ferroelectric o-phase (Pca21) Hf0.5Zr0.5O2 (001) layer between two grounded Mo (110) contacts, 8 cation planes thick, ordered alloy, bcc Mo strained to fit the film, single domain, polarization counted from cubic fluorite, with Ge in place of all the outermost cations at its top interface, polarized toward the top interface by HSE06 band edges on the r2SCAN+rVV10 line-up (remark: this method missed its lab check; an interface reacted) -> φBn at the interface where P points from the electrode into the film 1.95 eV, electron barrier height for polarization directed toward the interface 1.46 eV, p-type SBH (polarization away from the interface) 3.79 eV, hole Schottky barrier height with polarization pointing toward the interface 4.27 eV
ferroelectric o-phase (Pca21) Hf0.5Zr0.5O2 (001) layer between two grounded Ti-terminated TiN (111) contacts, 8 cation planes thick, ordered alloy, rock-salt TiN strained to the film, abrupt single-domain model, polarization relative to cubic fluorite, Pt in place of the metal of the electrode's first plane at the top interface, polarized toward the top interface by LDA on r2SCAN+rVV10 geometries (remark: the same calculation in HSE06 missed its lab check; an electrode reconstructed) -> φBn at the interface where P points from the electrode into the film 0.90 eV, electron barrier height for polarization directed toward the interface 2.45 eV, p-type SBH (polarization away from the interface) 3.13 eV, hole Schottky barrier height with polarization pointing toward the interface 1.58 eV